Calculated properties

* the reaction CH3CH2C(O)CCCHCHCH* → CH3CH2C(O)CCCHCHC* + H* on Mo(321): rev-vdW-DF2 (remark: not checked against measurements) ΔE_rxn (species adsorbed separately) -0.54 eV
* reaction hfac* + O* → CF3C(O)CC(CF3)O* + OH* on Ru(0001), hfac: hexafluoroacetylacetonate: RPBE//rev-vdW-DF2 (remark: not checked against measurements) ΔE_rxn (species adsorbed separately) 0.54 eV